Calculated properties

Calculations on an O atom (bonded to 1 In and 2 Ga; 3.97 Å from the defect) at an O vacancy holding two H (charge 0; as two H on metals; the missing O was bonded to 4 In; nearest metals In at 2.1 Å, In at 2.2 Å, In at 2.4 Å, In at 2.6 Å and In at 3.8 Å) in amorphous oxide with a metal composition of In:Ga:Zn = 3:1:1 with DFT (r2SCAN) (remark: such values missed their lab check; a learned potential made the glass; the structure isn't a minimum in HSE06) yield a nuclear quadrupole coupling constant C_Q of ¹⁷O of 4.61 MHz and an asymmetry parameter η of the electric field gradient tensor of 0.10.
With rev-vdW-DF2, we obtain for inward diffusion of H at the stepped Rh(211) surface (the most weakly bound atom of an adsorbed layer of 9.9 H atoms/nm² (7 per cell), with the others left on the surface, from its most stable site up to 2.15 Å deep to that 2.15 to 4.3 Å deep) (remark: not checked against measurements) a zero-point-exclusive overall barrier height of 0.48 eV, a barrier zero-point correction ΔZPE of 0.06 eV and a rate prefactor ν at 300 °C of 7.1e+12 s⁻¹.
Calculations on an In atom (bonded to 6 O at 2.12 to 2.37 Å) in amorphous In-Zn oxide (In:Zn = 1:3) (defect-free, quenched sample 5) with LAK on r2SCAN geometries (remark: such values missed their lab check, which had only other elements; a learned potential made the glass) yield a QCC C_Q for In-115 of 131 MHz.
Calculations on an In atom (with a share of the trapped electrons; neighbours O at 2.17, 2.19, 2.19 and 2.27 Å; nearest metal In at 2.99 Å; 1.89 Å from the defect) at an O vacancy with one H 2.9 Å away (charge -1; as H on metal; the missing O was bonded to 3 In and 1 Zn; the metals nearest to the vacant site are In at 1.9 Å, In at 2.1 Å, Zn at 2.2 Å, In at 2.2 Å and In at 3.6 Å) in amorphous oxide with a metal composition of In:Ga:Zn = 4:1:1 with LAK on r2SCAN geometries (remark: such values missed their lab check, which had only other elements; a learned potential made the glass; it may ionize in a larger cell; metals trap two of the electrons, and in HSE06 such forms are almost never as stable as charge +1) yield a QCC C_Q for In-115 of 235 MHz and an asymmetry parameter η of the electric field gradient tensor of 0.60.
Calculations on a surface O atom (bonded to Ir, and to Mo of the adsorbate; 0.9 Å above the adsorbate-free surface's top heavy atom) beside reacted MoOCl4 (split into Cl3MoO (on Ir and O) and Cl (on Ir)) on Ir(111), with a quarter layer of O in fcc hollows (2×2) (coverage 0.98 per nm²) with r2SCAN ΔSCF on r2SCAN+rVV10 geometries (remark: its lab check passed, but had no case like this; other products may be lower) yield an E_B(O 1s) (E_F = 0, calibrated to one experimental line) of 530.30 eV.
Calculations on gaseous BH2(SiH3) (name: (silyl)borane) with binary-encounter-Bethe (BEB) theory on G0W0 levels//ωB97X-D3(BJ) (remark: this method missed its lab check) yield a total electron ionization (EI) cross-section maximum of 7.61 Å².
With DFT (r2SCAN), we obtain for an O atom (bonded to 1 In and 3 Zn; 3.08 Å from the defect) at an O vacancy with one H 3.9 Å away (charge -1; as H on metal; the missing O was bonded to 1 In and 3 Zn; the metals nearest to the vacant site are In at 1.7 Å, Zn at 1.8 Å, In at 2.4 Å, In at 2.5 Å and Zn at 3.2 Å) in amorphous indium zinc oxide with an atomic In:Zn ratio of 1:2 (remark: not checked against measurements; a learned potential made the glass; it may ionize in a larger cell; metals trap two of the electrons, and in HSE06 such forms are almost never as stable as charge +1; includes a lasting rearrangement of the glass; without the cell's charged background, about 0.2 eV higher per unit of positive charge; with the core hole its sign may differ) an initial-state O 1s core-level binding energy shift relative to the O average in the defect-free film of 0.22 eV and an initial-state oxygen 1s core-electron binding energy minus that of the same atom without the defect of 0.31 eV.
With DFT (LDA), we obtain for polar orthorhombic (Pca21) Hf0.5Zr0.5O2 with Al on 3.12% of the cation sites and H on 1.56% of the anion sites (stress-free, one quasi-random Zr16Hf15AlO63H cell, single domain, axis 1 the long one and 3 along the polarization as counted from fluorite) (remark: not checked against measurements) a C11 of 403 GPa, a C22 of 396 GPa, a C33 of 375 GPa, a C23 of 134 GPa, a C13 of 128 GPa and a C12 of 165 GPa.
Calculations on the prereaction complex for gas-phase formation of Ta(CH3CH2O)(CH3)2Cl2 and CH4 from Ta(CH3)3Cl2 and CH3CH2OH by protonolysis (total electron spin 0) with ωB97M-V//ωB97X-D3(BJ) (remark: not checked against measurements) yield an enthalpy minus the summed enthalpies of the isolated reactants, all at 298 K of -37.8 kJ/mol.
With HISS + one-dimensional multiphonon theory with HSE06 coupling, we obtain for the boron–vacancy pair (BC–VC) in C (carbon) [Fd-3m] (spin magnetic moments of 0 and 1 μB in charge states +1 and 0, respectively) (remark: other routes probably dominate; such values missed their lab check badly, and real capture can be far faster) a direct non-radiative multiphonon capture cross-section for holes at 300 K, defect initially in charge state 0 of 3.4e-19 cm².
With r2SCAN+rVV10, we obtain for a 4-atom Bi cluster on monolayer MoTe2 (lowest heaped or upright form) a shortest Bi-Bi distance in the cluster of 2.98 angstrom, a shortest bond length to surface Te of 4.01 angstrom, a Bader net charge on the supported cluster (positive = electron-deficient) of 0.10 e, a net Hirshfeld spin moment of the cluster of 0.0 Bohr magnetons and an energy to detach the cluster from the support with its shape held frozen (positive if bound) of 0.69 eV.
With r2SCAN on HSE06 geometries, we obtain for Be on Si's site next to interstitial O in 4H-SiC [P63mc] (4H polytype, charge -1, spin 1/2, on the quasi-cubic site of Si, about Cs symmetry, nucleus: C with 3 Si at 1.85 to 1.87 Å and 1 Be at 1.92 Å, 3.06 Å from the atom with the most spin) a N↑ − N↓ in the atom's Voronoi cell of 0.031 electrons.
With DD-r2SCAN, we obtain for titanium-site technetium (TcTi) in rutile titanium dioxide (spin magnetic moments of 3 and 4 μB in charge states -2 and -3, respectively) (remark: depends on the cell's size) a (2-/3-) CTL above the VBM of 3.08 eV and a (2-/3-) CTL below the CBM of 0.39 eV.
With r2SCAN on r2SCAN+rVV10 geometries, we obtain for a C atom (bonded to 2 O and C, and to N of the surface) of intact adsorbed EtCOOH on bare cubic TaN(100), distorted (coverage 0.65 per nm²) (remark: the thin slab distorts; the surface is metastable, as it has a lower form; at best metastable, as a reacted form is lower) a ground-state q_Bader(C) of 1.30 e, an atoms-in-molecules (AIM) charge on C with the core vacancy present and its charge counted of 0.17 e and a Bader electron gain ΔN of the adsorbate in response to core ionization (overestimates the transferred charge) of 0.97.
Calculations on the reaction O(surface) + F2(g) → 2 F(surface) + 1/2 O2(g) on F-substituted α-Al2O3(1-102) (initially bare, 0.8 O replaced per nm², 2 F per replaced O) (surface area of 1.22 nm² per cell) with rev-vdW-DF2//r2SCAN+rVV10 (remark: not checked against measurements) yield an avg. reaction energy, zero to current coverage of -4.97 eV.
Calculations on the reaction Ge-Se + HF → Ge-F + H-Se of one molecule with one Ge-Se bond in GeSe2 with an amorphous structure (one site chosen for a low-lying TS, d(Ge–Se) = 2.44 Å, ∠Ge–Se–Ge = 94°, 2 Se on the attacked Ge, 2 Ge on the leaving Se) with r2SCAN on r2SCAN+rVV10 geometries (remark: the same calculation in r2SCAN+rVV10 missed its lab check on reaction energies; a learned potential made the glass; the attacked bond doesn't fully break) yield a reaction energy ΔE referenced to the isolated molecule and the bare glass, negative if favorable of 0.18 eV.